{"compound": "W6Si3C2N", "space_group": "#3", "method": "HSE06 hybrid DFT", "theoretical energy band gap [eV]": 0.00}
{"compound": "chalcopyrite CuGaTe2", "space_group": "I-42d", "system": "Pd substituting for Ga, 1 in 10", "method": "MACE-MPA-0 (machine-learned potential)", "ΔE_sub [eV]": 0.83}
{"compound": "Mg5Zr4", "space_group": "#139", "method": "AM05", "remark": "doubtful: it includes the strain energy of another functional's geometry", "ΔHf [eV/atom]": 0.02}
{"compound": "Si4C3Ge", "space_group": "Pm", "system": "neutral Si-on-Ge antisite, 32-atom cell", "method": "optB88-vdW", "DOS within ~0.4 eV of EF [states/eV per atom]": 0.095}